DFT results

| compound | symmetry | theory | ΔH$_{mix}$ relative to ZrTiO$_{4}$ (I$\bar{4}$m2) and ZrSnO$_{4}$ (I$\bar{4}$m2) [meV/atom] |
|---|---|---|---|
| SnTiZr$_{2}$O$_{8}$ | C222 | RPA@r2SCAN | 1.884 |